Calculated properties

Compound  Symmetry  Case  Functional  Electron affinity [eV]
SnSrS$_{2}$  P2$_{1}$/c, no. 14  (100) face, S-terminated, with Sn and S beneath, from the bulk band edges  r2SCAN+rVV10  4.09